{"compound": "Si2 adsorbed on the Mo (110) facet", "method": "optB88-vdW//rev-vdW-DF2", "remark": "the same calculation in rev-vdW-DF2 missed its lab check", "E_f (vs. SiH4(g), H2(g)) [eV]": -2.13}
{"compound": "CuAu-I ordered InGaAs2", "system": "V_Ga, net spin moment: 1 μB for charge -2, 0 μB for charge -3", "method": "HSE06 hybrid DFT", "remark": "such values missed their lab check", "photoluminescence linewidth at 0 K for recombination of a valence-band hole with the defect in charge state -3 [eV]": 0.08}
{"compound": "Si-I", "system": "H_i-Au_Si pair, charge -1, spin 1/2, about C1 symmetry, nucleus: Si with 4 Si at 2.36 to 2.37 Å, 3.81 Å from the atom with the most spin", "method": "r2SCAN on HSE06 geometries", "Voronoi spin population of the atom [electrons]": 0.035}
{"compound": "CH3CH2O adsorbed on Ru(0001) precovered with 1.9 (Cp) per nm²", "system": "1.59 nm² cell", "method": "optB88-vdW//rev-vdW-DF2", "remark": "the same calculation in rev-vdW-DF2 missed its lab check on clean surfaces; the clean surface's cell may differ in width", "change in adsorption energy relative to the clean surface (positive = weaker binding) [eV]": 0.16}